At the r²SCAN level, Hf on Ru's site in amorphous Ru50Ta50 (mean over sites) (remark: not checked against measurements; a learned potential made the glass; only 1 site gave a value; sites were chosen for an easy hop of the host's atom) shows a vacancy binding energy, E_b, with a neighbouring Ru vacancy (positive if attractive) of 0.09 eV.
At the r²SCAN level, Ru-site B in amorphous Ru₃₇Ta₃₇N₂₆ (mean over sites) (remark: not checked against measurements; a learned potential made the glass; only 1 site gave a value; sites were chosen for an easy hop of the host's atom) shows a vacancy binding energy, E_b, with a neighbouring Ru vacancy (positive if attractive) of 0.53 eV and an activation energy of the vacancy hop relative to that of Ru itself (difference in barriers minus vacancy binding) of -0.97 eV.
According to RPBE on r2SCAN geometries, amorphous Ru₄₆W₂₈N₂₆ with one Ru atom replaced by V (mean over sites) (remark: not checked against measurements; a learned potential made the glass; some hops don't start from their lowest state; some hops differ from the host atom's; only 2 sites gave a value; sites were chosen for an easy hop of the host's atom) has a vacancy binding energy, E_b, with a neighbouring Ru vacancy (positive if attractive) of 0.06 eV.
At the RPBE on r2SCAN geometries level, Ru-site Hf in amorphous Ru₈₀P₂₀ (mean over sites) (remark: not checked against measurements; a learned potential made the glass; sites were chosen for an easy hop of the host's atom) shows a vacancy binding energy, E_b, with a neighbouring Ru vacancy (positive if attractive) of 0.28 eV.